* Li3N (P6/mmm): r2SCAN+D3(BJ) (remark: doubtful: it includes the strain energy of another functional's geometry) formation enthalpy -0.47 eV atom⁻¹; vs measured: formation enthalpy -165 kJ/mol (298 K)
* corundum-type In2O3 (R-3c, no. 167): PBE (remark: doubtful: it includes the strain energy of another functional's geometry) formation enthalpy -1.53 eV atom⁻¹; vs measured: formation enthalpy -925.92 kJ/mol (α, 298 K)
* NbSeTe (P-3m1), sheet, 1 layer: r2SCAN (remark: doubtful: it includes the strain energy of another functional's geometry) formation enthalpy -0.73 eV atom⁻¹
* ordered Zn0.75Cd0.25S0.5Se0.25Te0.25 (Cm, no. 8): PBEsol formation enthalpy -0.58 eV atom⁻¹
* Si2CO6 (C2, no. 5): LAK (remark: doubtful: it includes the strain energy of another functional's geometry) formation enthalpy -2.34 eV atom⁻¹
* NiPdPt2Si4 (Pm, no. 6): PBEsol formation enthalpy -0.67 eV atom⁻¹
* Sc2GeSiO7 (Cm, no. 8): PBE (remark: doubtful: it includes the strain energy of another functional's geometry) formation enthalpy -2.80 eV atom⁻¹
* BaReO3 (P63/mmc): PBE (remark: doubtful: it includes the strain energy of another functional's geometry) formation enthalpy -1.87 eV atom⁻¹